Calculated properties

We ran r²SCAN on Sn11 Y5 (#71) and found that its nearest neighbours (Sn–Sn) is 2.96 Å and its nearest neighbours (Y–Sn) is 3.10 Å.
When HfZrSnC (P63mc) is calculated with r²SCAN, the nearest neighbours (Hf–C) is 2.27 Å, the nearest neighbours (Zr–C) is 2.32 Å and the nearest neighbours (Hf–Sn) is 3.07 Å.
When C3 O1 Se3 Y8 (#166) is calculated with r²SCAN, the nearest neighbours (Y–C) is 2.50 Å, the nearest neighbours (Y–O) is 2.58 Å and the nearest neighbours (Y–Se) is 2.87 Å.
When Al2 O3 (#15) is calculated with r²SCAN, the nearest neighbours (Al–O) is 1.75 Å.
When Hf2 S6 Te1 (#12) is calculated with r2SCAN+rVV10, the nearest neighbours (Hf–S) is 2.54 Å and the nearest neighbours (Te–S) is 2.64 Å.
We ran r2SCAN+U on O6 Pu2 Th1 (#164) and found that its nearest neighbours (Pu–O) is 2.35 Å and its nearest neighbours (Th–O) is 2.38 Å.
When La1 Sc1 Se2 (#166) is calculated with r²SCAN, the nearest neighbours (Sc–Se) is 2.75 Å and the nearest neighbours (La–Se) is 3.04 Å.
When MgCd2ZnO4 (Imma) is calculated with r²SCAN, the nearest neighbours (Mg–O) is 2.15 Å, the nearest neighbours (Zn–O) is 2.16 Å and the nearest neighbours (Cd–O) is 2.32 Å.
We ran r²SCAN on In1 Pd3 Sb2 (#11) and found that its nearest neighbours (Pd–Sb) is 2.66 Å and its nearest neighbours (Pd–In) is 2.71 Å.
We ran r²SCAN on Ag2 F6 Tl1 (#14) and found that its nearest neighbours (Tl–F) is 2.16 Å and its nearest neighbours (Ag–F) is 2.19 Å.
We ran r2SCAN+U+rVV10 on Br8 Fe2 Sn1 (#12) and found that its nearest neighbours (Fe–Br) is 2.30 Å and its nearest neighbours (Sn–Br) is 2.94 Å.
We ran r²SCAN on Cr1 Cu4 Pd5 (#123) and found that its nearest neighbours (Pd–Cu) is 2.57 Å and its nearest neighbours (Cr–Pd) is 2.67 Å.
When Np2 Rb2 Te6 U1 (#12) is calculated with r2SCAN+rVV10, the nearest neighbours (U–Te) is 3.08 Å, the nearest neighbours (Np–Te) is 3.13 Å and the nearest neighbours (Rb–Te) is 3.64 Å.
When Rb4LiI5 (R-3m) is calculated with r2SCAN+rVV10, the nearest neighbours (Li–I) is 3.23 Å and the nearest neighbours (Rb–I) is 3.61 Å.
When Fe5 Na3 O9 (#15) is calculated with r2SCAN+U, the nearest neighbours (Fe–O) is 1.85 Å and the nearest neighbours (Na–O) is 2.26 Å.
We ran r2SCAN+rVV10 on C8H8I2NO2Rh (#2) and found that its nearest neighbours (H–C) is 1.08 Å, its nearest neighbours (C–O) is 1.14 Å, its nearest neighbours (N–C) is 1.35 Å, its nearest neighbours (Rh–C) is 1.83 Å and its nearest neighbours (Rh–I) is 2.68 Å.